[PBEsol] SrSe3 in P-421m, tetragonal: Hill-averaged shear modulus G_H = 26.51 GPa, Hill-averaged Young's modulus = 65.37 GPa, C11 = 69.56 GPa, C12 = 39.79 GPa, C13 = 19.67 GPa
[HSE12s] GaCuPdIr in F-43m, cubic, pressurized to 2.5 GPa: min. optical phonon freq. at Γ (imag. as negative) = 159.5 cm-1
[HSE06] BaSrGe4As4 in P2/m: calculated E_g^dir = 0.165 eV
[PET-OMat-S (machine-learned potential)] GaAl2N3 in P-3m1: Tr(κ_L)/3 at 300 K = 14.54 W/m·K, lattice thermal conductivity κ_⊥ (normal to c) at 300 K = 15.44 W/m·K, κ_L,c(300 K) = 12.74 W/m·K, direction-averaged lattice contribution to the thermal conductivity at 300 K with every element isotopically pure = 14.62 W/m·K